When monoclinic SrNCl [C2/m, No. 12] is calculated with r2SCAN+rVV10, the net magnetization is 0.1 μ_B/atom. When rhombohedral TlYTe$_{2}$ [R$\bar{3}$m, No. 166] is calculated with r2SCAN+rVV10, the frequency of the softest optical mode at the Brillouin-zone center is 46 cm-1 and the highest phonon frequency is 195 cm-1.